Calculations on CrB-type NbB with PBEsol yield a dimensionless electron–phonon coupling λ<sub>el</sub>-ph of 0.230 and an electronic mean free path at room temperature of 16.96 nm. With HSE06, we obtain for beta-MgAgSb (No. 129) ((100) in-plane biaxial strain of +0.75%) (remark: without LO-TO splitting) a highest phonon wavenumber at q = 0 (without LO–TO splitting) of 204 cm-1.